HSE06 run on AlN, Mg_i defect, charge state q = 0 finished: smallest eigenvalue of the on-site force-constant matrix of Mg = 12.4 eV/Å², Mg self-force constant in the principal direction of intermediate stiffness = 13.5 eV/Å², on-site IFC of Mg (stiffest axis) = 18.8 eV/Å²
r2SCAN+rVV10 run on amorphous phase of InGaZnO4, one N2 molecule, single-cell bottleneck, center-to-nearest-atom distance 0.66 Å in the pristine glass, closest approach 2.24 Å between N and Zn, evaluated at the transition state (remark: a learned potential made the glass; bonds of the glass change; one of the path's saddles is unconfirmed, so the barrier may be too low; a lower path may be missing) finished: q_Bader(molecule) = -0.14 e, molecular bond length d = 1.118 Å, largest shift in position of a host atom = 2.06 Å, strain energy of the glass network = 2.85 eV, residual strain energy after gas removal = 0.10 eV
r2SCAN molecular dynamics run on H-terminated Si(111) (one H per surface Si) after addition of 0.9 HF per nm², recoil ejection of H from the surface, H atom 0.69 Å below the topmost atom, with 1 H-Si bond to the surface, 3.647 eV recoil along the outward surface normal, 1.15 nm² cell, 0 K, single trajectory finished: ΔPE at 2.15 fs = 1.07 eV, ΔPE at 4.97 fs = 2.44 eV, ΔPE at 9.24 fs = 3.08 eV, ΔPE at 15.44 fs = 3.34 eV, ΔPE at 23.7 fs = 3.44 eV, ΔPE at 34.2 fs = 3.48 eV
transition-state theory on r2SCAN+rVV10 run on single yttrium adatom on a bare MgO(100) surface (remark: this method missed its lab check on barriers) finished: k_hop per path along the easiest direction (T = 25 °C) = 1.0 s⁻¹, k_hop per path along the easiest direction (T = 100 °C) = 280 s⁻¹, k_hop per path along the easiest direction (T = 250 °C) = 180000 s⁻¹, k_hop per path along the easiest direction (T = 400 °C) = 6.2e+06 s⁻¹
HSE06 on r2SCAN+rVV10 geometries run on antipolar orthorhombic (Pbca) ZrO2 with Ta on 6.25% of the cation sites and N on 3.12% of the anion sites, stress-free, one quasi-random Zr30Ta2O62N2 cell (remark: not checked against measurements) finished: highest occupied state relative to that of the ferroelectric Pca2_1 phase (anion alignment) = -0.12 eV, E_CBM − E_CBM(polar Pca21 phase), aligned at the anions = -0.15 eV
PBEsol on r2SCAN geometries run on RhAl in Pm-3m, no. 221, vacancy-assisted Y migration, on the Al sublattice, in a pair with one Al vacancy (remark: the same calculation in r2SCAN missed its lab check; an upper bound) finished: Q at fixed vacancy concentration = 1.89 eV
PBEsol at r2SCAN's lattice run on GaP, Te_P-H_i, charge 0, C3v symmetry, local vibrational mode: the highest of 2, mainly a stretch of Ga-H (remark: the cell may be too small) finished: harmonic vibrational frequency (64-site supercell, single k-point) = 1548 cm⁻¹
RPBE//r2SCAN+rVV10 run on alpha-cristobalite SiO2 (101) surface, single silanol coverage 4.9 /nm², reaction O-AlMeCl* + OH → O-AlCl(OH)* + Me (ligand's substitution by a radical; following O-H* + AlMe2Cl → O-AlMeCl* + CH4; the grafted Al is bonded to one O and one OH of the surface), 1.63 nm² surface cell (remark: not checked against measurements) finished: reaction energy ΔE, separated reactants → separated products = -1.87 eV, reaction energy for the lowest-energy site found, between separated reactants and separated products = -2.02 eV, ΔE_rxn from the separated reactants to the adsorbed products, prior to desorption = -1.83 eV, energy required to desorb the gaseous product = -0.04 eV
HSE06 run on interstitial O near the interface of amorphous SiO2 on amorphous InGaZnO4, 3.7 Å into the amorphous InGaZnO4 from interface 1, bonded to 1 O at charge +2, bonded to 2 Ga + 1 In at charge -2 (remark: one site in one model; its depth differs with its charge; this method missed its lab check) finished: isotropic HFCC (17O) of the atom with the largest spin population, charge state +2 = -42.6 MHz
PBEsol on r2SCAN geometries run on VN in P-6m2, no. 187, dissolved Ni, element-rich limits at μ_i = μ_i(pure element) or where a vacancy formation energy reaches zero, other compounds neglected (remark: not checked against measurements) finished: equilibrium interstitial diffusion activation energy Q in the V-rich limit, measured from its lowest-energy site = 6.57 eV, equilibrium interstitial diffusion activation energy Q in the N-rich limit, measured from its lowest-energy site = 9.33 eV
HSE06 run on hafnon (HfSiO4), Al_Si-Si_Hf, charge 0, spin 1/2, about C1 symmetry, nucleus: Al with 4 O at 1.73 to 1.87 Å, part of the defect, 1.87 Å from the atom with the most spin (remark: a lower, rearranged state exists; the sign means little, as η is near 1) finished: ²⁷Al C_Q = 7.84 MHz, EFG asymmetry (V_xx − V_yy)/V_zz = 0.90
LAK on r2SCAN geometries run on amorphous InGaZnO_x (In/Ga/Zn molar ratio 3/2/1), O atom (bonded to 2 In and 1 Ga; 3.22 Å from the defect) at an O vacancy (charge 0; the missing O was bonded to 3 In; nearest metals In at 1.9 Å, In at 1.9 Å, In at 2.5 Å, In at 3.0 Å and Ga at 3.4 Å) (remark: such values missed their lab check; a learned potential made the glass) finished: C_Q(¹⁷O) = -3.98 MHz
HSE06 run on F on O's site in amorphous In-Zn oxide (In:Zn = 1:2), at an O site originally bonded to Zn at 1.88 Å, In at 2.03 Å, In at 2.05 Å (remark: a learned potential made the glass; not checked against measurements; one site in one model) finished: Fermi level, counted upwards from the conduction band minimum, at which the ion takes two electrons and parts into a neutral O vacancy and a distant ion (charge +1) = 0.38 eV
PBEsol ΔSCF on HSE06 geometries run on Si(001)–Si4O5N2 interface, Si atom (bonded to 1 O at 1.64 Å and 3 Si at 2.36 to 2.48 Å; 2.5 Å from the defect's centre; 1.1 Å into the Si from the interface) at a regular Si-Si bond with added F (charge -1; 1.0 Å into the Si from the interface) in a stack (remark: atoms' shifts narrowly missed their lab check; one small model of the interface; atoms move off their sites; a bond of the stack has broken; the frozen core made Si's shifts 12% too large in test molecules) finished: Si 2p binding energy shift with respect to the average in the interior of defect-free silicon = 0.47 eV, Si 2p core-level shift in the initial-state approximation, relative to the average for atoms inside the silicon in the absence of the defect = 0.20 eV, screening contribution to the Si 2p binding-energy shift with respect to the average inside the silicon without the defect = 0.27 eV
PBEsol run on Lu-doped tetragonal (P42/nmc) Hf0.5Zr0.5O2 with Lu on 6.25% of cation sites and compensating vacancies on 1.56% of O sites, film constrained in plane to the (001) net of the polar phase, biaxially strained by 0%, own lowest-energy orientation, alloy modeled by one Hf15Zr15Lu2O63 SQS (remark: the same calculation in r2SCAN+rVV10 missed its lab check; the tetragonal cell is distorted, and is tetragonal only on average) finished: film energy relative to the polar orthorhombic phase (Pca2_1) film = 31.8 meV per formula unit
optB88-vdW on rev-vdW-DF2 geometries run on bare Au(111), ordered monolayer of the alcohol C10H5F17O (R-OH → RO* + ½ H2, R = 1H,1H,2H,2H-perfluorodecyl), 2.29 molecules per nm², 1 per cell (remark: not checked against measurements; without the herringbone reconstruction) finished: ΔE_rxn per molecule (vs uncoated surface + gas, negative if favourable) = -0.26 eV